Compound; System; Method; Remark; Fluorine–tantalum bond length [angstrom]; F–Si bond length to the surface [angstrom]; Height z (z = 0 at the top heavy atom of the adsorbate-free surface) [angstrom]
Cl/Si(100)-(2×1) (1 ML, one Cl per dimer atom); "F atom (in F5Ta; bonded to Ta, and to Si of the surface) of reacted TaF5 (turned into ClF5Ta (with Cl from the slab, on Si)), areal coverage of 0.85 per square nanometer"; r2SCAN+rVV10; other products may be lower; 2.31; 1.67; -0.5